DFT results

AlN (+1.2% shear, axes [0001] and [11̄00]) was studied in DFT-PBE, where its lowest q = 0 optical phonon frequency ν_opt (minus sign if imaginary) equals 237.2 cm^-1 and its one-third of the trace of the high-frequency dielectric tensor equals 4.543. As measured, unstrained AlN (P63mc) has an electronic permittivity of 4.6.
AuAlMo₂O₈ [No. 3] was studied in PET-MAD-S 1.6 (machine-learned potential), where its lowest q = 0 optical phonon frequency ν_opt (minus sign if imaginary) equals 69.81 cm^-1.
LaLuO₃ [No. 11] was studied in MACE-MPA-0 (machine-learned potential), where its lowest q = 0 optical phonon frequency ν_opt (minus sign if imaginary) equals 72.77 cm^-1.
Within PET-OMat-S (machine-learned potential), Al₄As₃Sb [No. 25] is found to have a lowest q = 0 optical phonon frequency ν_opt (minus sign if imaginary) of 67.50 cm^-1.